DFT results

Compound & System & Functional & Remark & Result \\
\hline
amorphous In-Zn oxide (In:Zn = 1:5) & In atom (neighbours O at 2.04, 2.09, 2.11, 2.26 and 2.28 Å; nearest metal Zn at 3.05 Å; 4.78 Å from the defect) at an O vacancy holding two H (charge +1; as two H on metals; the missing O was bonded to 4 Zn; nearest metals Zn at 1.8 Å, Zn at 1.9 Å, Zn at 2.3 Å, Zn at 2.4 Å and Zn at 3.1 Å) & r2SCAN & a learned potential made the glass; the structure isn't a minimum in HSE06; this form is never the stable one in HSE06 & s-orbital spin population in the atom's PAW sphere -0.002 electrons; on-site p spin magnetisation within the PAW radius -0.001 electrons; d-orbital spin population in the atom's PAW sphere 0.001 electrons \\
a-InGaZnO$_4$ (cooling rate 270 K/ps) & O atom (neighbours Ga at 1.85 Å (which has 4 O), In at 2.11 Å (5 O), In at 2.21 Å (6 O); 2.43 Å from the defect) at interstitial H (charge 0; as H on metal; nearest metals Zn at 1.7 Å, In at 2.1 Å, Ga at 2.7 Å, Zn at 2.8 Å and Ga at 3.0 Å) & LAK on r²SCAN geometries & a learned potential made the glass; the structure isn't a minimum in HSE06; this form is never the stable one in HSE06 & one-third of the trace of the ¹⁷O hyperfine tensor -30.3 MHz; ¹⁷O HFC tensor principal value of least magnitude -4.2 MHz; principal ¹⁷O HFCC (middle in magnitude) -4.7 MHz; largest-magnitude principal value of the ¹⁷O hyperfine tensor -81.8 MHz \\
hydrogen transfer from adsorbed CH$_2$NH to the Si-terminated HfSi(210) surface (b < c < a setting) to form adsorbed CHNH & - & RPBE//rev-vdW-DF2 & - & activation energy (E$_a$) relative to the adsorbed reactant state 0.81 eV; E$_a$,app (from the gas-phase reactant) -0.23 eV \\
SiH$_4$ adsorbed on the hydroxylated (0001) surface of α-Al$_2$O$_3$, with 15.3 bridging OH groups per nm² & undissociated, 0.73 molecules/nm² & RPA@PBEsol//r²SCAN+rVV10 & not checked against measurements & E$_{ad}$ (negative values indicate attraction to the surface) -0.18 eV \\
MgO & boron replacing magnesium (BMg), charge state +1, off-center B, free-carrier scattering neglected, defect concentration 1×10²⁰ cm⁻³ & PBEsol (partly with r²SCAN force constants) + T-matrix and Boltzmann transport & the same calculation in r2SCAN missed its lab check on dopants that give free carriers & mode-averaged phonon scattering rate at 2 THz due solely to defect-induced mass disorder 0.029 ns⁻¹; mode-averaged phonon scattering rate at 3 THz due solely to defect-induced mass disorder 0.15 ns⁻¹; mode-averaged phonon scattering rate at 4 THz due solely to defect-induced mass disorder 0.47 ns⁻¹; mode-averaged phonon scattering rate at 6 THz due solely to defect-induced mass disorder 2.4 ns⁻¹; mode-averaged phonon scattering rate at 8 THz due solely to defect-induced mass disorder 11 ns⁻¹; mode-averaged phonon scattering rate at 12 THz due solely to defect-induced mass disorder 14 ns⁻¹ \\
gaseous Sn(tBu)(NMe2)2 & name: (tert-butyl)bis(dimethylamido)tin & ωB97M-V//ωB97X-D3(BJ) & - & Sn 5p AO contribution to the excess-electron MO (optimized anion) 39 %; N 2p AO contribution to the excess-electron MO (optimized anion) 18 %; C 2p AO contribution to the excess-electron MO (optimized anion) 16 %; Sn 5s AO contribution to the excess-electron MO (optimized anion) 15 %; H 1s AO contribution to the excess-electron MO (optimized anion) 7 %; RMS orbital radius of the additional electron in the relaxed negative ion 2.3 Å \\
Σ37 (743)[-111] symmetric tilt grain boundary in bcc Mo & - & PBEsol & not checked against measurements; may depend on the cell's size & work of separation 5.13 J m-2 \\
CH$_2$NH* → CH$_2$* + NH* step on the Si-terminated IrSi(011) surface, indexed with b < a < c & - & optB88-vdW//rev-vdW-DF2 & the same calculation in rev-vdW-DF2 missed its lab check & activation energy (E$_a$) relative to the adsorbed reactant state 1.72 eV; E$_a$,app (from the gas-phase reactant) 0.09 eV \\